Q: What does r2SCAN on HSE06 geometries give for Sn on Si's site next to interstitial Cu in diamond cubic Si in Fd-3m (charge 0, spin 1/2, about C2v symmetry, nucleus: Si with 3 Si at 2.34 to 2.37 Å, 1 Cu at 2.44 Å and 1 Sn at 2.59 Å, 2.44 Å from the atom with the most spin, mean of 2 alike) (remark: probably depends on the cell's size; the isotropic part lacks core polarization)?
A: The ²⁹Si isotropic hyperfine coupling constant is -28.8 MHz and the b(²⁹Si) (A∥ = a + 2b) is 0.44 MHz.

Task: estimate the PBEsol on HSE06 geometries result for B on C's site next to Cl on C's site in 4H-SiC in P63mc (4H polytype, charge +1, spin 1/2, on the hexagonal site of C and the quasi-cubic site of C, about Cs symmetry, nucleus: Si with 4 C at 1.88 to 1.91 Å and 1 Si at 2.61 Å, 2.61 Å from the atom with the most spin) (remark: rough, as it's sensitive to the k-mesh; the isotropic part lacks core polarization).
Answer: ²⁹Si isotropic hyperfine coupling constant -14.2 MHz and b(²⁹Si) (A∥ = a + 2b) -1.25 MHz